ScCu$_{2}$N$_{2}$Cl [No. 187], point defect V$_{\mathrm{Cl}}$ (q = 0), 24-atom host supercell, chemical potentials taken from the elemental phases
functional: DFT (PBEsol)
ΔE$_{f}$: 1.16 eV

chalcopyrite copper gallium sulfide, point defect Ga$_{\mathrm{i}}$ (q = 0), 32-atom host supercell
functional: DFT (r2SCAN)
largest displacement magnitude among host-lattice atoms: 0.804 Å

ZrTi$_{2}$N$_{3}$ [No. 164], point defect V$_{\mathrm{N}}$ (q = 0) (next to 3 Ti and 3 Zr), 24-atom host supercell, chemical potentials taken from the elemental phases
functional: optB88-vdW
remark: doubtful: it includes the strain energy of another functional's geometry
ΔE$_{f}$: 3.34 eV

(010) Li$_{2}$TaSbN$_{4}$ surface [No. 12], film thickness 6.1 Å
functional: DFT (PBE)
workfunction: 5.30 eV

C$_{2}$GaV [P6$_{3}$mc], (10$\bar{1}$0)-oriented surface, 11.4 Å thick
functional: MACE-MPA-0 (machine-learned potential)
γ$_{surf}$: 1.46 J/m²

MgBi$_{2}$O$_{6}$ [No. 31]
functional: DFT (PBEsol)
enthalpy of formation: -1.19 eV per atom

TaNbC2 [P-6m2], Bi substituting for Ta, 1 in 8
functional: DFT (PBEsol)
lattice parameter a: 3.701 Å
c: 4.456 Å
mean dopant–neighbour distance over the 5 closest atoms: 2.315 Å
change in average atomic volume: 2.769 %

(11$\bar{2}$0) ordered AlP$_{0.25}$As$_{0.25}$Sb$_{0.5}$ surface [No. 160], film thickness 10.5 Å
functional: DFT (PBE)
γ$_{surf}$: 0.51 J/m²

Co$_{2}$NiSi$_{6}$ [No. 164], point defect Zn$_{\mathrm{Si}}$ (next to 4 Co), substitution level 1/24
functional: DFT (PBE)
lattice parameter a: 3.812 Å
c: 9.328 Å
mean dopant–neighbour distance over the 4 closest atoms: 2.430 Å
change in average atomic volume: 0.816 %

In$_{5}$GaTe$_{4}$Se$_{2}$, nanosheet
functional: DFT (PBEsol)
CBM depth below vacuum: 3.95 eV

(110) full-Heusler CrCo$_{2}$Si surface, film thickness 5.9 Å
functional: MACE-MPA-0 (machine-learned potential)
γ$_{surf}$: 1.97 J/m²

Hg5SSe2Te2 [R3m], (11-20) surface, 8.8 Å film
functional: DFT (PBEsol)
E$_{vac}$ − E$_{VBM}$: 5.14 eV